{"compound": "Ba4Nd2Cu5TaO14", "space_group": "P4/mbm", "system": "(101) surface", "method": "r²SCAN", "surface energy [J/m2]": 1.26}
{"compound": "tetragonal TcBa4O6", "space_group": "P4/mmm", "method": "r²SCAN", "bulk modulus [GPa]": 100}
{"compound": "KNaRh2Sn5", "space_group": "I4/mcm", "system": "face: (0 0 1)", "method": "a learned potential, on slabs that it relaxed and DFT didn't", "mean surface energy of the equilibrium shape, from slabs that a learned potential relaxed and DFT didn't [J/m²]": 0.66, "share of the equilibrium shape on its main form of face, from slabs that a learned potential relaxed and DFT didn't [%]": 31, "flatness of the equilibrium shape, from slabs that a learned potential relaxed and DFT didn't": 1.14, "elongation of the equilibrium shape, from slabs that a learned potential relaxed and DFT didn't": 1, "sphericity of the equilibrium shape, from slabs that a learned potential relaxed and DFT didn't": 0.96, "share of the equilibrium shape on {001}, from slabs that a learned potential relaxed and DFT didn't [%]": 18}
{"compound": "tetragonal Zr2HfS", "space_group": "P4_2/n", "method": "r²SCAN", "magnetic moment [μB/atom]": 0.00}